DFT results

PtGe$_{2}$ [Pnnm] by r2SCAN, for the best-conducting or the mean polarisation (remark: above a zero of ε1 at 1.60 eV that is too damped to count) → energy of the lowest plasmon for the best-conducting or the mean polarisation 17.20 eV
MgTi$_{4}$N$_{5}$ [I4/m], wavelength: 633, thickness: 10 by r2SCAN, for the best-conducting or the mean polarisation → energy of the lowest plasmon for the best-conducting or the mean polarisation 2.26 eV
Ti$_{2}$Ge [P-62m] by r2SCAN+rVV10, for the best-conducting or the mean polarisation (remark: above a zero of ε1 at 0.76 eV that is too damped to count) → energy of the lowest plasmon for the best-conducting or the mean polarisation 18.13 eV
Y$_{2}$Mn$_{5}$Co$_{12}$ [R-3m], wavelength: 633, thickness: 10 by r2SCAN, for the best-conducting or the mean polarisation → energy of the lowest plasmon for the best-conducting or the mean polarisation 8.52 eV
Zr$_{3}$AlC$_{2}$ MAX phase by r2SCAN+rVV10, for the best-conducting or the mean polarisation (remark: above a zero of ε1 at 1.45 eV that is too damped to count) → energy of the lowest plasmon for the best-conducting or the mean polarisation 16.59 eV
RuRh2 [I4/mmm] by r2SCAN+rVV10, for the best-conducting or the mean polarisation → energy of the lowest plasmon for the best-conducting or the mean polarisation 9.55 eV
La$_{3}$Ir$_{3}$O$_{11}$ [Pn-3] by r2SCAN, for the best-conducting or the mean polarisation (remark: above a zero of ε1 at 0.62 eV that is too damped to count) → energy of the lowest plasmon for the best-conducting or the mean polarisation 12.06 eV
SrPt$_{6}$P$_{2}$ [Pa-3], wavelength: 394, thickness: 10 by r2SCAN, for the best-conducting or the mean polarisation (remark: above a zero of ε1 at 0.17 eV that is too damped to count) → energy of the lowest plasmon for the best-conducting or the mean polarisation 23.30 eV
Ti2Te [C2/m] by r2SCAN, for the best-conducting or the mean polarisation (remark: above a zero of ε1 at 0.76 eV that is too damped to count) → energy of the lowest plasmon for the best-conducting or the mean polarisation 17.86 eV
BaPdGe$_{2}$ [Cmcm] by r2SCAN, for the best-conducting or the mean polarisation (remark: above a zero of ε1 at 2.34 eV that is too damped to count) → energy of the lowest plasmon for the best-conducting or the mean polarisation 11.90 eV
Y$_{4}$ZrN$_{5}$ [I4/m] by r2SCAN, for the best-conducting or the mean polarisation → energy of the lowest plasmon for the best-conducting or the mean polarisation 1.62 eV
Sc$_{2}$CrC$_{3}$ [Pbam] by r2SCAN, for the best-conducting or the mean polarisation (remark: above a zero of ε1 at 1.79 eV that is too damped to count) → energy of the lowest plasmon for the best-conducting or the mean polarisation 14.92 eV
Mg$_{2}$Zn$_{17}$ [R-3m] by r2SCAN, for the best-conducting or the mean polarisation → energy of the lowest plasmon for the best-conducting or the mean polarisation 12.04 eV
Nb$_{3}$B$_{4}$ [Immm] by r2SCAN, for the best-conducting or the mean polarisation (remark: above a zero of ε1 at 1.99 eV that is too damped to count) → energy of the lowest plasmon for the best-conducting or the mean polarisation 22.75 eV
Dy$_{3}$Pd$_{2}$In$_{3}$ [P-62m] by r2SCAN+rVV10, for the best-conducting or the mean polarisation (remark: above a zero of ε1 at 2.49 eV that is too damped to count) → energy of the lowest plasmon for the best-conducting or the mean polarisation 12.77 eV
β-Ti$_{3}$Au [Pm-3n] by r2SCAN, for the best-conducting or the mean polarisation (remark: above a zero of ε1 at 0.45 eV that is too damped to count) → energy of the lowest plasmon for the best-conducting or the mean polarisation 13.78 eV
ZrNbN$_{2}$ [R-3m] by r2SCAN, for the best-conducting or the mean polarisation (remark: above a zero of ε1 at 3.66 eV that is too damped to count) → energy of the lowest plasmon for the best-conducting or the mean polarisation 15.59 eV
Sc$_{5}$S$_{6}$ [C2/m], wavelength: 633, thickness: 10 by PBEsol, for the best-conducting or the mean polarisation → energy of the lowest plasmon for the best-conducting or the mean polarisation 1.82 eV
La$_{3}$B$_{2}$N$_{4}$ [Immm] by r2SCAN, for the best-conducting or the mean polarisation (remark: above a zero of ε1 at 0.81 eV that is too damped to count) → energy of the lowest plasmon for the best-conducting or the mean polarisation 13.05 eV
Nb$_{2}$Te [C2/m] by r2SCAN, for the best-conducting or the mean polarisation (remark: above a zero of ε1 at 0.37 eV that is too damped to count) → energy of the lowest plasmon for the best-conducting or the mean polarisation 20.08 eV
Pt$_{5}$Ag$_{7}$ [Pm] by r2SCAN+D4, for the best-conducting or the mean polarisation (remark: above a zero of ε1 at 6.99 eV that is too damped to count) → energy of the lowest plasmon for the best-conducting or the mean polarisation 22.76 eV
LaIrIn$_{4}$ [Cmcm] by r2SCAN+rVV10, for the best-conducting or the mean polarisation → energy of the lowest plasmon for the best-conducting or the mean polarisation 12.33 eV
1T-PtSe$_{2}$ [P-3m1] by r2SCAN, for the best-conducting or the mean polarisation (remark: above a zero of ε1 at 0.31 eV that is too damped to count) → energy of the lowest plasmon for the best-conducting or the mean polarisation 21.77 eV
HfZrTi$_{2}$Sb$_{2}$ [I4mm], wavelength: 555, thickness: 200 by PBEsol, for the best-conducting or the mean polarisation (remark: above a zero of ε1 at 0.93 eV that is too damped to count) → energy of the lowest plasmon for the best-conducting or the mean polarisation 17.07 eV